DFT results

an As vacancy with added F near the interface of pseudomorphic In0.5Ga0.5As on InP(001) (0.8 Å into the In0.5Ga0.5As from interface 1) was studied in r²SCAN (remark: one site in one model; shallow levels aren't counted; its depth differs with its charge), where its thermodynamically stable charge state for all Fermi levels in the In0.5Ga0.5As gap equals 0.00 e. Within r²SCAN, a regular As-As bond with an added H atom near the Al2O3/As-terminated In0.5Ga0.5As(001) interface (1.2 Å into the In0.5Ga0.5As from interface 2, the lower As-terminated (001) face of In0.5Ga0.5As against Al2O3) (remark: one site in one model; shallow levels aren't counted; the passivant doesn't stay bonded at the defect) is found to have a thermodynamically stable charge state for all Fermi levels in the In0.5Ga0.5As gap of 1 e.